Simulation summary

Ag2SiTe3 (010) (Imm2), 12.9 Å thick by PET-OMat-S (machine-learned potential) => E_surf 0.13 J/m²
Zr2RhNi6 (001) (C2/m), 6.0 Å thick by GGA-PBEsol => E_surf 2.49 J/m²
CuMoO4-III (010), 14.5 Å thick by HSE (remark: not the ground state) => E_surf 0.63 J/m²
MgAg3ZnGa (P21/m), (100) surface, 7.4 Å film by HSE (remark: doubtful: it includes the strain energy of another functional's geometry) => E_surf 0.93 J/m²
hcp Ca (0001), 12.8 Å thick by r²SCAN => E_surf 0.49 J/m²
Fe4Co3Pd (I41/amd), (110) surface, 4.1 Å film by GGA-PBEsol => E_surf 2.25 J/m²
antifluorite Mg2C (111), 18.8 Å thick by HSE12s (remark: doubtful: it includes the strain energy of another functional's geometry) => E_surf 0.98 J/m²
SrPdTe (11-20) (P-6m2), 6.9 Å thick by GGA-PBEsol => E_surf 0.78 J/m²